DFT results

YRh2NiB [P2/m], Ga substituting for B, 1 in 6 by DFT-PBEsol => substitutional energy 2.2 eV
Sb2 Se2 Te1 [No. 166], Au atom occupying a Sb lattice site (AuSb), site fraction 1/26 by PET-OMat-S (machine-learned potential) (remark: doubtful: it includes the strain energy of another functional's geometry) => substitutional energy 1.0 eV
Cu2ZnSiS4 [Pmn21], Ca substituting for Cu, 1 in 8 by DFT-PBEsol => substitutional energy -0.8 eV
rhombohedral BaBiO<sub>3</sub>, Ge atom occupying a Bi lattice site (GeBi) (site 2 of 2), site fraction 1/6 by MS0 (remark: doubtful: it includes the strain energy of another functional's geometry) => substitutional energy -1.5 eV
As1 Ga2 In1 P2 [No. 25], Si atom occupying an As lattice site (SiAs) (next to 4 Ga), site fraction 1/4 by MACE-MPA-0 (machine-learned potential) => substitutional energy 1.1 eV
MgHg2Zn2Te5 [R3m], Ga substituting for Hg (site 1 of 2), 1 in 8 by DFT (LDA) (remark: doubtful: it includes the strain energy of another functional's geometry) => substitutional energy 0.3 eV
Al3 As8 Ga2 In3 [No. 8], Se atom occupying an As lattice site (SeAs) (site 4 of 8), site fraction 1/24 by DFT-PBEsol (remark: doubtful) => substitutional energy 0.1 eV
InGa7Se4S4 [Pm], As substituting for Se (site 3 of 4), 1 in 8 by HSE06+D3(BJ) (remark: doubtful: it includes the strain energy of another functional's geometry) => substitutional energy 1.9 eV
MnTe2 [P-3m1], Al substituting for Mn, 1 in 9 by DFT-HSE06 (remark: doubtful: it includes the strain energy of another functional's geometry) => substitutional energy 0.3 eV
Al2 Fe1 Mg1 Rh4 [No. 123], Ga atom occupying an Al lattice site (GaAl) (site 1 of 2), site fraction 1/8 by DFT-r2SCAN => substitutional energy 0.7 eV
C1 N5 Nb4 Ta2 [No. 25], Sb atom occupying a Ta lattice site (SbTa) (next to 6 N), site fraction 1/8 by DFT-r2SCAN => substitutional energy 6.1 eV
Co1 Ge1 Ta1 [No. 216], Ni atom occupying a Co lattice site (NiCo), site fraction 1/8 by DFT-HSE06 (remark: doubtful: it includes the strain energy of another functional's geometry) => substitutional energy 0.5 eV
B2 Nb3 [No. 127], Sc atom occupying a Nb lattice site (ScNb) (6-fold site), site fraction 1/18 by DFT-PBEsol => substitutional energy 1.1 eV
hexagonal YGaO<sub>3</sub> [No. 185], Hf atom occupying an Y lattice site (HfY) (site 1 of 2), site fraction 1/6 by DFT-HSE06 => substitutional energy 1.6 eV
Ag7 Au2 Sn3 [No. 38], Hg atom occupying an Au lattice site (HgAu), site fraction 1/6 by PET-OMat-S (machine-learned potential) => substitutional energy 0.2 eV
Ga3 In4 Sb7 [No. 119], Al atom occupying a Ga lattice site (AlGa) (site 2 of 2), site fraction 1/6 by PET-MAD-S 1.6 (machine-learned potential) => substitutional energy 0.0 eV
Ag3Al [C2/m], Cd substituting for Al, 1 in 8 by SevenNet-l3i5 (machine-learned potential) => substitutional energy 0.0 eV
In3 Pd2 Sr2 [No. 12], Cd atom occupying an In lattice site (CdIn) (4-fold site), site fraction 1/12 by DFT-PBEsol => substitutional energy 0.3 eV
Al12 Mn1 [No. 204], Zn atom occupying a Mn lattice site (ZnMn), site fraction 1/4 by mBEEF (remark: doubtful: it includes the strain energy of another functional's geometry) => substitutional energy 2.1 eV
Ga1 Se2 Te1 Y4 [No. 10], Sn atom occupying a Ga lattice site (SnGa), site fraction 1/4 by SevenNet-0 (machine-learned potential) => substitutional energy -0.4 eV
CaGeO<sub>3</sub> wollastonite [No. 2], Fe atom occupying a Ge lattice site (FeGe) (site 3 of 3), site fraction 1/6 by r²SCAN+rVV10 => substitutional energy 2.1 eV
Cd1 Hg1 Se4 Zn2 [No. 1], In atom occupying a Zn lattice site (InZn) (site 2 of 2), site fraction 1/8 by DFT-PBEsol => substitutional energy 0.8 eV
D019 Fe<sub>3</sub>Ga, Ru atom occupying a Fe lattice site (RuFe), site fraction 1/18 by DFT-r2SCAN => substitutional energy -0.1 eV
Cu1 Ga2 Sc1 [No. 123], W atom occupying a Sc lattice site (WSc), site fraction 1/8 by DFT-r2SCAN => substitutional energy 1.8 eV
C2 I3 N2 Rb1 [No. 59], Se atom occupying an I lattice site (SeI) (1-fold site), site fraction 1/12 by DFT-HSE06 (remark: doubtful: it includes the strain energy of another functional's geometry) => substitutional energy 0.9 eV
Cr1 F2 O2 [No. 14], S atom occupying an O lattice site (SO) (site 1 of 2), site fraction 1/16 by vdW-DF-cx (remark: doubtful: it includes the strain energy of another functional's geometry) => substitutional energy 2.0 eV
Zr4SiC2 [Cmcm], P substituting for C, 1 in 8 by DFT-HSE06 (remark: doubtful: it includes the strain energy of another functional's geometry) => substitutional energy -0.7 eV
N1 Nb1 O2 Sr1 [No. 99], As atom occupying a N lattice site (AsN), site fraction 1/8 by MACE-MPA-0 (machine-learned potential) => substitutional energy 2.2 eV
2H-barium nickel trioxide [P6₃/mmc], Ge substituting for O, on 1 of 18 sublattice sites by MS-PBEl (remark: doubtful: it includes the strain energy of another functional's geometry) => substitutional energy 2.9 eV
La2LuScO6 [P-6m2], Cl substituting for O (next to 3 Lu), 1 in 24 by DFT-r2SCAN (remark: doubtful: two programs disagree under PBEsol) => substitutional energy 3.5 eV
CsCl-type CoSi [No. 221], Fe atom occupying a Si lattice site (FeSi), site fraction 1/16 by r²SCAN+rVV10 => substitutional energy -0.5 eV
stannite-type Cu₂HgSnTe₄, sodium substituting for mercury, on 1 of 4 sublattice sites by DFT-HSE06 (remark: doubtful: it includes the strain energy of another functional's geometry) => substitutional energy -0.3 eV